First-principles data

1. Sb4AlP5 (space group I-4m2, #119): PET-OMat-S (machine-learned potential) formation enthalpy 0.22 eV per atom
2. Zn5CdS5Se (space group P3m1, #156): hybrid DFT (HSE06) (remark: doubtful: it includes the strain energy of another functional's geometry) formation enthalpy -0.87 eV per atom
3. Ti3SeTe5 (space group P3m1, #156): MACE-MPA-0 (machine-learned potential) (remark: doubtful: it includes the strain energy of another functional's geometry) formation enthalpy -0.79 eV per atom
4. WTe2 (space group P63mc): hybrid DFT (HSE06) (remark: doubtful: it includes the strain energy of another functional's geometry) formation enthalpy 0.11 eV per atom; vs lab value: WTe2 (Pmn21): formation enthalpy -38 kJ/mol (single crystal, 298.15 K, fluorine combustion calorimetry)
5. ZrGeW2Si2 (space group Amm2): r2SCAN+SOC (remark: doubtful: it includes the strain energy of another functional's geometry) formation enthalpy 0.12 eV per atom
6. Cu2PdSi (space group I4/mmm, #139): DFT (PBEsol) formation enthalpy -0.27 eV per atom
7. PdTi2Te4 (space group C2/m): PET-OMat-S (machine-learned potential) formation enthalpy -0.64 eV per atom
8. Ni3RuGeSi3 (space group R3, #146): MACE-MPA-0 (machine-learned potential) formation enthalpy -0.44 eV per atom
9. NbGaO4 (space group Cmmm, #65): DFT-LDA formation enthalpy -2.68 eV per atom
10. AlAuNd (space group P-62m, #189): DFT (PBEsol) (remark: doubtful: the run may have ended in a false, metastable or unconverged electronic or spin state) formation enthalpy -0.72 eV per atom
11. NbMoWPt2Si6 (space group P1), P1 order with 0% unlike pairs: DFT (PBEsol) formation enthalpy -0.40 eV per atom
12. Ta5Mn4Fe (space group P4/mmm): hybrid DFT (HSE06) formation enthalpy 0.31 eV per atom
13. Cu4CaP2 (space group R-3m, #166): MS2 (remark: doubtful: it includes the strain energy of another functional's geometry) formation enthalpy -0.37 eV per atom
14. Zn2Mo2C (space group P63/mmc, #194): DFT (PBEsol) formation enthalpy 0.05 eV per atom
15. LiNiLa2Ge4 (space group Amm2, #38): DFT (r2SCAN) formation enthalpy -0.77 eV per atom
16. Cu12Mo (space group Im-3, #204): DFT-LDA (remark: doubtful: it includes the strain energy of another functional's geometry) formation enthalpy 0.32 eV per atom
17. Al5Pt2Ta (space group I4/mmm, #139): hybrid DFT (HSE06) formation enthalpy -0.71 eV per atom
18. Ni6PdW (space group P4/mmm, #123): RPA@r2SCAN formation enthalpy -0.02 eV per atom
19. Zn2UP2O10 (space group C2/m, #12): DFT (PBEsol) formation enthalpy -2.32 eV per atom
20. Bi3Se3O (space group P63/m, #176): DFT (PBEsol) formation enthalpy -0.51 eV per atom
21. ordered Zr0.75Ti0.25Te2 (space group C2/m, #12): SCAN+rVV10 (remark: doubtful: it includes the strain energy of another functional's geometry) formation enthalpy -0.90 eV per atom
22. Sc3Ra2BaSi3H3 (space group R3, #146): DFT (PBEsol) (remark: doubtful: it relaxed to a cell whose proportions differ from the given one's by over 8%) formation enthalpy -0.42 eV per atom
23. Nb4Ta3C2N5 (space group R3m, #160): DFT (r2SCAN) formation enthalpy -1.02 eV per atom
24. MnBaSb2 (space group P4/nmm, #129): DFT-LDA formation enthalpy -0.46 eV per atom
25. SrMg6Zn4 (space group P-6m2): OFR2 formation enthalpy -0.13 eV per atom
26. AgMg2O6I (space group R3, #146): SevenNet-l3i5 (machine-learned potential) formation enthalpy -1.20 eV per atom
27. MnCo (space group P-3m1, #164): hybrid DFT (HSE06) (remark: doubtful) formation enthalpy -0.16 eV per atom
28. Cd2ZnC10N4O8H14Cl4 (space group P-1): DFT-LDA formation enthalpy -0.82 eV per atom
29. Zn2Mg2CdSeTe4 (space group Cm, #8): DFT (r2SCAN) formation enthalpy -0.79 eV per atom
30. C21H12OS2 (space group P2/c, #13): r2SCAN+D3(BJ) formation enthalpy -0.03 eV per atom
31. RuTi3 (space group Pm-3n, #223): DFT-LDA formation enthalpy -0.30 eV per atom
32. Bi4Rh3CoP4 (space group P1, #1): LAK (remark: doubtful: it includes the strain energy of another functional's geometry) formation enthalpy -0.18 eV per atom